## B1 indium mononitride, -2.4% isotropic strain within the (001) plane
DFT-PBEsol results
lowest optical phonon at the zone centre (negative if imaginary): 164.1 cm⁻¹

## NiAg3Cu4 (P2/m)
SevenNet-0 (machine-learned potential) results
lowest optical phonon at the zone centre (negative if imaginary): -39.47 cm⁻¹